Simulation summary

## Th$_{2}$Co$_{6}$B [Fm$\bar{3}$m]
r2SCAN meta-GGA results
largest atomic magnetic moment: 0.64 μB
saturation magnetization: 0.24 T
magnitude of the spin polarization at the Fermi level: 69 %
energy gain of the FM state over the most stable alternative spin configuration: 47 meV per magnetic atom